DFT-HSE06 gives CsKTl2O2 (Cm) (remark: without LO-TO splitting) an ω_max(Γ) of 368 cm-1.
DFT-r2SCAN gives orthorhombic Ni1 O8 Pt1 Ru2 (Immm) (on the lattice of Ru2PdPtO8) a density of states within about 0.4 eV of the Fermi energy of 0.457 states/eV per atom, a spin polarization ratio near the Fermi energy of 11.73 % and a largest single-site spin moment (m_max) of 1.556 μB.
TASK predicts that monoclinic Ge1 Mg4 S2 Se3 (Cm) has a reciprocal of the direction-averaged inverse hole effective mass of 0.187 m_e.
DFT-PBEsol predicts that PbV2O6 (C2/m) has a mean atomic volume of 15.7 Å³/atom.
DFT-PBEsol predicts that monoclinic Au1 Br1 Cl1 I1 Na4 (P2/m) (+0.8% uniaxial strain along [001]) (remark: without LO-TO splitting) has an ω_max(Γ) of 195 cm-1.
r2SCAN-L gives orthorhombic Br1 Dy1 S1 (Pmmn) (remark: doubtful: it includes the strain energy of another functional's geometry) a ΔHf of -2.18 eV per atom.
PET-MAD-S 1.6 (machine-learned potential) gives rhombohedral Br1 Cs1 F2 (R-3m) (remark: doubtful: it relaxed to a cell whose proportions differ from the given one's by over 8%) a ΔHf of -1.97 eV per atom.
M06-2X predicts that rhombohedral potassium hydride (KH) (R3m) has a calculated band gap of 6.09 eV.
PET-OMAD-S (machine-learned potential) predicts that La2W4Si3GeC2 (I4mm) has a mean atomic volume of 16.2 Å³/atom.
DFT-PBEsol gives ZnHgTe2 (P-4m2) (remark: doubtful: two programs disagree under PBEsol) a lattice contribution to the thermal conductivity normal to the c axis at 300 K of 2.575 W m⁻¹ K⁻¹.
HISS+SOC gives Al5As4Sb (R3m) a mean atomic volume of 23.9 Å³/atom.
r2SCANh+SOC predicts that cubic gallium tantalate (GaTaO4) (F-43m) (on the lattice of GaVO4) has a calculated direct gap Eg,dir of 6.447 eV.